Compound & Space group & Case & Method & Remark & Result & experimental value \\
\hline
InSbS2 & Pm, #6 & - & r2SCAN+rVV10 & - & magnetization M 0.00 μB per atom & - \\
barium zinc oxide BaZn2O3 & Immm, #71 & lithium interstitial & a hydrogen-like model (on r2SCAN's band mass) & a hydrogen-like estimate & donor transition level below the conduction band minimum 0.01 eV; depth ΔE of the deepest defect level from the closer of Ec and Ev 0.01 eV & - \\
LiIn(CO3)2 & R-3, #148 & (10-17) face & r²SCAN & - & specific surface energy 0.51 J m⁻² & - \\
Sr3Cd2Sn3 & Cmcm & - & r²SCAN & - & formation enthalpy -0.65 eV atom⁻¹ & - \\
Zr4N3 & C2/m & - & r²SCAN & - & elongation of the equilibrium crystal habit 1; flatness of the Wulff construction 1.03; percentage area of the main crystallographic form in the equilibrium habit 63.1 %; average surface energy of the equilibrium crystal shape 1.67 J m⁻²; energy of formation of a 5 nm nanocrystal -1.497 eV atom⁻¹; equilibrium morphology sphericity 0.83 & - \\
potassium gold telluride KAuTe & P6_3/mmc, #194 & (11-24) face & the study of adsorption in HSE06+D4 (starting from r2SCAN's structures) & at this coverage & E_ads(H) from HSE06+D4 0.65 eV & - \\
intermetallic Y2Ir2Ga & Immm, #71 & (101) face & r²SCAN & - & specific surface energy 1.45 J m⁻² & - \\
hafnium zirconium carbide Hf2Zr2C3 & C2/c, #15 & - & r²SCAN & - & crystal density 9.33 g cm⁻³; E_hull (compound itself excluded from the hull) 1 meV atom⁻¹; cohesive energy per atom 7.69 eV atom⁻¹; Fermi-level density of states 0.26 per eV per atom & - \\
Y6As5Se & C2/m, #12 & - & r²SCAN & - & formation enthalpy -1.90 eV atom⁻¹ & - \\
intermetallic Ce3Pt4 & R-3, #148 & - & r²SCAN & - & cell volume per atom 22.2 A^3/atom & - \\
ordered CuIn0.5Al0.5S2 & I-42m, #121 & - & r²SCAN & - & formation enthalpy -0.81 eV atom⁻¹ & - \\
aluminum tin telluride Al2SnTe & P-4m2, #115 & - & r2SCAN+rVV10 & - & formation enthalpy -0.12 eV atom⁻¹ & - \\
intermetallic Ni6CuAl & P4/mmm, #123 & - & r2SCAN+rVV10 & - & crystal density 8.56 g cm⁻³; E_hull (compound itself excluded from the hull) 38 meV atom⁻¹; cohesive energy per atom 4.84 eV atom⁻¹; Fermi-level density of states 0.67 per eV per atom & - \\
double perovskite lanthanum nickel manganese oxide & P2_1/c, #14 & - & r2SCAN+U & - & highest magnetic moment on any atom 2.73 Bohr magnetons; magnetization 0.50 T; ferromagnetic stabilization energy relative to the lowest competing magnetic order 30 meV per magnetic atom & saturation moment per atom 0.496 μB (double perovskite, ceramic, low temperature); La2NiMnO6 (double perovskite): ordered moment 3 μB (ceramic, for Mn, neutron diffraction) \\
palladium beryllium antimonide Pd6BeSb2 & P-62m, #189 & (10-10) face & RPBE & on (10−10), next to Pd & RPBE energy barrier for dissociative chemisorption of H2(g) 0.34 eV; RPBE transition-state energy for H2 dissociation 0.34 eV; RPBE energy of H2 fragments coadsorbed on neighboring sites -0.15 eV & - \\
alpha-PbO2-type magnesium difluoride & - & copper interstitial & the study of a defect (r2SCAN, against HSE06's band edges) & - & E_f(defect) at EF = (EV + EC)/2 for the most favorable chemical potentials 3.18 eV; copper interstitial defect formation energy relative to the pure element, with the Fermi level at midgap 3.18 eV & - \\
barium terbium magnesium oxide BaTb2MgO5 & Immm, #71 & - & r²SCAN & 4f moments left out & magnetization M 0.00 μB per atom & - \\
PbGe2I6 & P-31m & - & r2SCAN+rVV10 & - & bulk modulus B0 17 GPa & - \\
intermetallic CrAl4 & Cm, #8 & - & r²SCAN & - & formation enthalpy -0.10 eV atom⁻¹ & CrAl4 (ε): formation enthalpy -85.9 kJ/mol, or -0.178 eV/atom \\
sodium indium telluride NaInTe2 & I4/mcm, #140 & - & r²SCAN & - & formation enthalpy -0.75 eV atom⁻¹ & - \\
ordered ZnGe0.5Si0.5N2 & P2_1, #4 & (001) face & band alignment in G0W0 (on r2SCAN's bands) & - & quasiparticle ionisation energy (IE) from G_0W_0 7.65 eV & - \\
CdIn2SiAs4 & I-42m, #121 & (001) face & r2SCAN+rVV10 & - & specific surface energy 0.89 J m⁻² & - \\
intermetallic Mg5Au4Zn4 & I4/m, #87 & - & r²SCAN & - & modulus of rigidity 22 GPa; Young's modulus (Y) 62 GPa & - \\
Cs2Mg(SeO4)2·6H2O Tutton's salt & - & - & HSE & - & computed energy band gap 6.18 eV & - \\
intermetallic GdNi2 & Fd-3m, #227 & - & BEEF-vdW & - & formation enthalpy -0.42 eV atom⁻¹ & - \\
Ca2Ni3O8 & C2/m & (100) surface, slab: large & the study of adsorption in HSE06+D4 (starting from r2SCAN's structures) & - & HSE06-D4 adsorption energy of OH 1.26 eV & - \\
silver tin antimonide AgSn2Sb3 & Cc, #9 & - & r2SCAN+rVV10 & - & modulus of rigidity 18 GPa; Young's modulus (Y) 48 GPa & - \\
HgCdOSe & Pca2_1, #29 & - & r2SCAN+rVV10 & - & elongation of the equilibrium crystal habit 1.04; flatness of the Wulff construction 1.322; percentage area of the main crystallographic form in the equilibrium habit 28 %; average surface energy of the equilibrium crystal shape 0.53 J m⁻²; energy of formation of a 5 nm nanocrystal -0.549 eV atom⁻¹; equilibrium morphology sphericity 0.92 & - \\
zinc nickel oxide ZnNiO2 & R-3m, #166 & temperature: 300 & r2SCAN+U & - & four-phonon scattering fraction for heat-carrying modes at 300 K from the Boltzmann transport equation with r2SCAN+U 10.8 %; Λ50 (r2SCAN+U phonon BTE, 300 K) 33.6 nm & - \\
intermetallic YCoNi & Imma, #74 & - & r²SCAN & - & formation enthalpy -0.20 eV atom⁻¹ & - \\
LiCdGe & P21/c & - & r²SCAN & - & crystal density 5.14 g cm⁻³; E_hull (compound itself excluded from the hull) 63 meV atom⁻¹; cohesive energy per atom 2.34 eV atom⁻¹; Fermi-level density of states 0.01 per eV per atom & - \\
SmMn2O5 & Pbam & - & r2SCAN+U & - & crystal density 6.22 g cm⁻³; E_hull (compound itself excluded from the hull) -81 meV atom⁻¹ & density 6.25 g/cm³ (X-ray) \\